| crystal | symmetry | method | E_form [eV atom⁻¹] |
|---|---|---|---|
| Sc2Ti3Zn2 | R3m | DFT-r2SCAN | -0.15 |
| Ti2MoNi | Fm-3m | DFT-r2SCAN | -0.28 |
| YCuTe2 | P-421m | r²SCAN+rVV10 | -0.97 |
| Ca2LaNi2Pt7 | R-3m | DFT-r2SCAN | -0.86 |
| LaY2MgO | P4/mmm | DFT-r2SCAN | -1.28 |
| Tl12PoS5 | C2/m | r²SCAN+rVV10 | -0.36 |
| Mg3Rh2Ga9 | Immm | DFT-r2SCAN | -0.33 |
| NaInBr3 | R3 | r²SCAN+rVV10 | -1.23 |